crystal; space group; system; method; remark; result
(0001)-oriented glaserite-type K3HoV2O8 surface; -; top layer a half layer of K, then O; r²SCAN; -; outer atoms move out from slab middle (K) -0.23 Å
(110)-oriented Pd2Se surface; No. 15; top layer Se, then Pd; r²SCAN; -; outer atoms move out from slab middle (Se) -0.02 Å
(010)-oriented Ba3P2O surface; No. 55; top layer Ba, then O; r²SCAN+rVV10; The ionisation energy lies outside the usual range, so it may be wrong; outer atoms move out from slab middle (Ba) -0.03 Å
(10-11)-oriented EuAl2Ge2 surface; No. 164; top layer Al, then Ge; r²SCAN; -; outer atoms move out from slab middle (Al) -0.43 Å
Y3ZrO6; R-3; (01-12) surface, ending in YO2 over Y; r²SCAN; -; outer atoms move out from slab middle (Y) 0.27 Å
GdH2; Fm-3m; (111) surface, ending in H over Gd; r²SCAN; -; outer atoms move out from slab middle (H) 0.06 Å
(-111)-oriented AgBSe2 surface; No. 2; top layer Ag, then Se; r²SCAN+rVV10; -; outer atoms move out from slab middle (Ag) -0.78 Å
(011)-oriented ScTi4N5 surface; No. 71; top layer a half layer of N, then Ti, N, Ti, N and Sc; r²SCAN; -; outer atoms move out from slab middle (N) 0.01 Å
(001)-oriented GaBr2 surface; No. 52; top layer 2 Br, then GaBr2; r²SCAN+rVV10; -; outer atoms move out from slab middle (Br) -0.02 Å
CuAuSn; I4/mmm; (101) surface, ending in half a plane of Cu over Au; r²SCAN; -; outer atoms move out from slab middle (Cu) -0.59 Å
(103)-oriented BaMn2Sn2 surface; No. 139; top layer Mn, then Sn; r²SCAN; -; outer atoms move out from slab middle (Mn) -0.37 Å
(011)-oriented MnP-type CoAs surface; -; top layer As, then Co; r²SCAN; -; outer atoms move out from slab middle (As) -0.04 Å
(001)-oriented Yb2Ge surface; No. 62; top layer Yb, then Ge; r²SCAN; -; outer atoms move out from slab middle (Yb) -0.15 Å
(10-11)-oriented PrNi5 surface; No. 191; top layer a half layer of Ni, then Ni and PrNi2; r²SCAN; -; outer atoms move out from slab middle (Ni) -0.15 Å
(100)-oriented Sr2MnSi2O7 melilite surface; -; top layer O, then Sr; r²SCAN+U; -; outer atoms move out from slab middle (O) -0.23 Å
(10-10)-oriented K3Nb3O6(BO3)2 surface; No. 189; top layer a half layer of O, then K; r²SCAN; -; outer atoms move out from slab middle (O) -0.08 Å